Within r2SCAN, an In atom (with a share of the trapped electrons; neighbours O at 2.07, 2.18, 2.28 and 2.38 Å; nearest metal Ga at 2.72 Å; 1.48 Å from the defect) at an O vacancy holding one H (charge -1; as H on metal; the missing O was bonded to 1 In and 3 Ga; nearest metals In at 1.5 Å, Ga at 1.7 Å, Ga at 2.1 Å, Ga at 2.7 Å and Ga at 3.0 Å) in amorphous In-Ga oxide (In:Ga = 1:1) (remark: not checked against measurements; a learned potential made the glass; metals trap two of the electrons, and in HSE06 such forms are almost never as stable as charge +1; includes a lasting rearrangement of the glass; without the cell's charged background, about 0.2 eV higher per unit of positive charge; with the core hole its sign may differ) is found to have an initial-state In 1s core-level binding energy shift relative to the In average in the defect-free film of -0.07 eV and a change in the atom's initial-state In 1s binding energy on introducing the defect of -0.24 eV.
An In atom (bonded to 5 O; 3.26 Å from the defect) at an O vacancy (charge +2; the missing O was bonded to 1 In and 3 Zn; nearest metals Zn at 1.8 Å, Zn at 2.0 Å, In at 2.7 Å, Zn at 2.7 Å and In at 3.3 Å) in non-crystalline In-Zn oxide of metal composition In:Zn = 2:1 was studied in r2SCAN (remark: not checked against measurements; a learned potential made the glass; without the cell's charged background, about 0.2 eV higher per unit of positive charge; with the core hole its sign may differ), where its initial-state In 1s core-level binding energy shift relative to the In average in the defect-free film equals -0.10 eV and its change in the atom's initial-state In 1s binding energy on introducing the defect equals 0.00 eV.
Within r2SCAN, an In atom (bonded to 6 O; 3.60 Å from the defect) at an O vacancy holding one H (charge -1; as H on metal; the missing O was bonded to 1 In and 2 Ga; nearest metals In at 1.7 Å, Ga at 1.9 Å, Ga at 2.4 Å, In at 3.2 Å and Ga at 3.4 Å) in non-crystalline In-Ga oxide of metal composition In:Ga = 2:1 (remark: not checked against measurements; a learned potential made the glass; it may ionize in a larger cell; metals trap two of the electrons, and in HSE06 such forms are almost never as stable as charge +1; without the cell's charged background, about 0.2 eV higher per unit of positive charge; with the core hole its sign may differ) is found to have an initial-state In 1s core-level binding energy shift relative to the In average in the defect-free film of -0.09 eV and a change in the atom's initial-state In 1s binding energy on introducing the defect of 0.00 eV.
Within r2SCAN, an In atom (bonded to 6 O; 3.83 Å from the defect) at an O vacancy (charge 0; the missing O was bonded to 4 In; nearest metals In at 1.9 Å, In at 1.9 Å, In at 2.3 Å, In at 2.4 Å and In at 3.8 Å) in amorphous In-Zn oxide (In:Zn = 5:1) (remark: not checked against measurements; a learned potential made the glass; it may ionize in a larger cell; with the core hole its sign may differ) is found to have an initial-state In 1s core-level binding energy shift relative to the In average in the defect-free film of -0.15 eV and a change in the atom's initial-state In 1s binding energy on introducing the defect of -0.05 eV.